First-principles data

When As1 Co2 Si1 Y1 (I4mm) is calculated with DFT-HSE06, the ΔH_f is -0.76 eV/atom. We ran DFT-PBEsol on Mg2 Ni1 Sc2 (Fmmm) and found that its theoretical E_gap is 0.00 eV. We ran DFT-r2SCAN on Al1 Fe1 La2 O6 (I4/m) (remark: not the ground state) and found that its harmonic mean of the directional hole effective masses is 1.542 m0 and its max. atomic spin moment m_s is 4.037 μB. We ran SevenNet-0+D3(BJ) (machine-learned potential) on Al2 As2 Bi1 In1 (Pm) (lattice fixed to that of InAl2As2Sb) and found that its lowest optical phonon frequency at Γ (imaginary shown as negative) is 16.28 cm^-1.